Simulation summary

When Sr2Pd3 (C2/c, #15) is calculated with optPBE-vdW, the DOS within ~0.4 eV of EF is 0.320 states/eV per atom.
We ran HSE on a (0 0 1) slab of Nb2Sn (I4/mmm, #139) (slab thickness = 13.6 Å) (remark: doubtful: it includes the strain energy of another functional's geometry) and found that its surface energy per unit area is 3.43 J/m^2.
When a P_Te center (6-fold site) in hexagonal Sb2Te (P-3m1, #164) (1 of 12 replaced) is calculated with MACE-MPA-0 (machine-learned potential) (remark: doubtful: it includes the strain energy of another functional's geometry), the energy of substitution is 1.06 eV.
We ran PET-MAD-S 1.6 (machine-learned potential) on Nb2Rh (I4/mcm) (remark: without LO-TO splitting) and found that its highest phonon wavenumber at q = 0 (without LO–TO splitting) is 277 cm^-1.
We ran r²SCAN on HfV2Mo3Si3 (Amm2, #38) and found that its DOS within ~0.4 eV of EF is 0.644 states/eV per atom and its ΔH_mix relative to HfMoSi (P-62m) and VMoSi (P-62m) is 26.42 meV/atom.
When a Sn_Zn center (5-fold site) in CaZn2Al2 (P4/nmm, #129) (12.5% Sn doping) is calculated with r²SCAN, the DOS within ~0.4 eV of EF is 0.275 states/eV per atom.
We ran HSEsol+SOC on a (1 0 0) slab of Ir2PdSi2 (P4/mbm, #127) (slab thickness = 7.0 Å) and found that its DOS within ~0.2 eV of EF is 0.359 states/eV per atom.
When the (101) surface of RbSrCl2Br (P4/mbm) (9.4 Å film) is calculated with GGA-PBEsol, the E_vac − E_VBM is 6.61 eV.
We ran SCAN+rVV10 on a neutral O_i center in Zn3Se2Te (P3m1, #156) (48-atom supercell, elemental reference states) (remark: doubtful: it includes the strain energy of another functional's geometry) and found that its ΔEf is -0.64 eV.
When a 2D sheet of RhTeBr (P3m1, #156) (number of layers: 3) is calculated with HSE06+D3(BJ), the theoretical band-gap energy is 0.86 eV.
When aluminum niobate (C2/c, #15) is calculated with HSE, the E_f is -2.85 eV per atom.
When a (1 0 1) slab of BaGd2PdO5 (P4/mbm, #127) (slab thickness = 6.5 Å) is calculated with HSE, the E_vac − E_VBM is 4.79 eV.
We ran GGA-PBEsol on the (100) surface of RuO2 (P42/mnm) (4.5 Å film) and found that its surface energy per unit area is 1.71 J/m^2.
When a neutral Pt_Cu center in MoPt9Cu2 (P4/mmm, #123) (48-atom supercell, elemental reference states) is calculated with SevenNet-0 (machine-learned potential), the ΔEf is 0.52 eV.
When RuCoPbO6 (P312, #149) is calculated with HSEsol, the theoretical band-gap energy is 0.00 eV.
We ran rVV10 on Sc2SeSTe (Cm, #8) and found that its average volume per atom is 25.2 Å^3/atom.